Q: What does DFT-LDA give for monoclinic calcium iron copper oxide Ca3FeCu2O6 (space group C2/m)?
A: The density of states N(E) averaged over approximately EF ± 0.4 eV is 0.337 states/eV per atom, the spin polarization P close to the Fermi level is -62.16 % and the max. atomic spin moment ms is 2.605 μ_B.

Q: What does rev-vdW-DF2 give for orthorhombic Mg-Hf-Zr-Ni compound Mg3HfZr2Ni6 (space group Immm)?
A: The density of states N(E) averaged over approximately EF ± 0.4 eV is 0.729 states/eV per atom.

Q: What does DFT (r2SCAN) give for tetragonal ordered Zr0.75Ti0.25TaSi (space group I4mm)?
A: The density of states N(E) averaged over approximately EF ± 0.4 eV is 0.418 states/eV per atom, the max. Γ phonon freq. (computed cell) is 369.8 cm⁻¹ and the ΔH_mix relative to ZrTaSi (P4/nmm) and TiTaSi (P4/nmm) is 12.79 meV/atom.

Q: What does r2SCAN+SOC give for monoclinic Sn5Ge4C3 (space group Cm) (remark: doubtful)?
A: The density of states N(E) averaged over approximately EF ± 0.4 eV is 0.266 states/eV per atom.

Task: estimate the HSE06+D3(BJ) result for Ti3Te2 (space group I4/mmm).
Answer: density of states N(E) averaged over approximately EF ± 0.4 eV 0.492 states/eV per atom

Q: What does DFT (r2SCAN) give for monoclinic zirconium tantalum carbide ZrTa2C (space group C2/m)?
A: The density of states N(E) averaged over approximately EF ± 0.4 eV is 0.506 states/eV per atom.

Q: What does hybrid DFT (HSE06) give for orthorhombic ZrSc2Pt3Pd3In3 (space group Imm2)?
A: The density of states N(E) averaged over approximately EF ± 0.4 eV is 0.404 states/eV per atom.

Task: estimate the DFT (r2SCAN) result for La6SbAs3Se2 (space group C2) (on the lattice of Y6SbAs3Se2).
Answer: density of states N(E) averaged over approximately EF ± 0.4 eV 0.292 states/eV per atom

Q: What does DFT (PBEsol) give for orthorhombic Hf-Ti-V-Mn compound Hf2TiV6Mn3 (space group Immm)?
A: The density of states N(E) averaged over approximately EF ± 0.4 eV is 1.033 states/eV per atom, the Voigt–Reuss–Hill shear modulus is 54.17 GPa, the modulus of elasticity (Hill average) is 148.2 GPa, the max. Γ phonon freq. (computed cell) is 294.6 cm⁻¹, the ΔH_mix relative to TiV2Mn (Immm) and HfV2Mn (Immm) is 4.036 meV/atom and the Poisson's ratio (Voigt–Reuss–Hill average) is 0.368.

Task: estimate the LAK result for trigonal ordered Sn3.5Ge1.5Pb (space group P3m1).
Answer: density of states N(E) averaged over approximately EF ± 0.4 eV 0.105 states/eV per atom

Task: estimate the r2SCAN-L result for orthorhombic Hf-Ti-V-Mn compound HfTi2V6Mn3 (space group Immm).
Answer: density of states N(E) averaged over approximately EF ± 0.4 eV 1.040 states/eV per atom

Task: estimate the DFT (PBEsol) result for nine-layer rhombohedral BaRuO3 (ε_[0001] = +1.6%, uniaxial).
Answer: density of states N(E) averaged over approximately EF ± 0.4 eV 0.585 states/eV per atom, strain energy per atom 2.239 meV/atom and uniaxial stress (+ tensile, − compressive) 3.372 GPa

Q: What does r2SCAN+rVV10 give for MnPd3O6 (space group Cmmm)?
A: The density of states N(E) averaged over approximately EF ± 0.4 eV is 0.337 states/eV per atom, the spin polarization P close to the Fermi level is -4.79 % and the max. atomic spin moment ms is 4.059 μ_B.

Task: estimate the DFT (r2SCAN) result for monoclinic hafnium zirconium titanium nitride Hf2ZrTi3N6 (space group C2/m) (+1.6% strain along [100], no Poisson relaxation).
Answer: density of states N(E) averaged over approximately EF ± 0.4 eV 0.394 states/eV per atom, strain energy per atom 4.001 meV/atom and uniaxial stress (+ tensile, − compressive) 7.362 GPa

Task: estimate the r2SCAN-L result for cubic indium nickel bismuth antimonide In4Ni4BiSb3 (space group P-43m).
Answer: density of states N(E) averaged over approximately EF ± 0.4 eV 0.436 states/eV per atom

Task: estimate the hybrid DFT (HSE06) result for monoclinic Ca-Y-Pt-Cd compound Ca3YPt4Cd2 (space group C2).
Answer: density of states N(E) averaged over approximately EF ± 0.4 eV 0.353 states/eV per atom and ΔH_mix relative to Ca2Pt2Cd (Immm) and Y2Pt2Cd (Immm) 0.018 meV/atom

Q: What does DFT (PBEsol) give for HfZrMo4 (space group F-43m)?
A: The density of states N(E) averaged over approximately EF ± 0.4 eV is 0.600 states/eV per atom and the max. Γ phonon freq. (computed cell) is 338.6 cm⁻¹.

Q: What does HSEsol give for monoclinic In6SbPTe4 (space group C2/m)?
A: The density of states N(E) averaged over approximately EF ± 0.4 eV is 0.251 states/eV per atom.

Task: estimate the OFR2 result for Ti3AlN (space group Pm-3m).
Answer: density of states N(E) averaged over approximately EF ± 0.4 eV 0.980 states/eV per atom

Q: What does WC give for monoclinic La4YSi2O12 (space group Cm)?
A: The density of states N(E) averaged over approximately EF ± 0.4 eV is 0.556 states/eV per atom.

Task: estimate the r2SCAN+rVV10 result for tetragonal Sc-Li-Ga compound Sc2LiGa (space group I4/mmm).
Answer: density of states N(E) averaged over approximately EF ± 0.4 eV 0.744 states/eV per atom

Q: What does DFT (r2SCAN) give for orthorhombic barium sodium oxide Ba2NaO3 (space group Immm)?
A: The density of states N(E) averaged over approximately EF ± 0.4 eV is 1.377 states/eV per atom.

Q: What does hybrid DFT (HSE06) give for BaSr2ZrAl2O9 (space group P-3m1) (+0.5% biaxial strain in the (0001) plane)?
A: The density of states N(E) averaged over approximately EF ± 0.4 eV is 0.455 states/eV per atom, the strain energy per atom is 0.637 meV/atom and the average in-plane stress (tensile positive) is 1.538 GPa.

Task: estimate the DFT (PBEsol) result for monoclinic Ba2MgAgAu4Zn4 (space group C2/m).
Answer: density of states N(E) averaged over approximately EF ± 0.4 eV 0.425 states/eV per atom, Voigt–Reuss–Hill shear modulus 24.22 GPa, modulus of elasticity (Hill average) 64.70 GPa, Poisson's ratio (Voigt–Reuss–Hill average) 0.336, polycrystalline longitudinal elastic wave velocity vl 3.238 km/s and isotropic aggregate VS 1.611 km/s